Calculated properties

Crystal  Space group  Theory  Remark  ΔHf [eV/atom]
NbMoS4  C2/m, #12  PET-OMat-S (machine-learned potential)  doubtful: it includes the strain energy of another functional's geometry  -0.9